DFT results

We ran GGA-PBEsol on the sodium iron selenide NaFeSe<sub>2</sub> (C222<sub>1</sub>, no. 20) and found that its theoretical density is 4.121 g/cc, its average nearest-neighbor distance is 2.457 angstrom, its lattice parameter along the a axis is 8.814 angstrom, its lattice parameter b is 8.817 angstrom, its unit-cell parameter c is 9.822 angstrom and its Se-site bond length averaged over the 2 nearest neighbours is 2.315 angstrom.